six-layer hexagonal BaRuO₃, Sb replacing Ru (SbRu) (site 2 of 2), site fraction 1/6
functional: DFT (LDA)
density of states within about 0.4 eV of the Fermi energy: 0.611 states/eV per atom

CsH2PO4 [Fdd2]
functional: DFT-PBEsol
formation energy per atom: -1.96 eV/atom
lab value: CsH2PO4 (P21/m): formation enthalpy = -374 kcal/mol (298 K)

LaYNi₂Ge₄ [Amm2], (110) surface plane, film thickness 4.4 Å
functional: MS-B86bl
E_vac − E_F: 3.58 eV

Ba₂Pd₆AlSb [R3̄m], (112̄0) surface plane, film thickness 6.8 Å
functional: HISS
calculated band gap E_g: 0.00 eV